First-principles data

[HSE] Ga1 H1 Rb1 Sb1 (P3m1): calculated smallest direct gap = 1.357 eV
[r²SCAN+D3(BJ)] tetradymite-type Bi2Se2Te, 1.5 GPa: change in volume = -3.901 %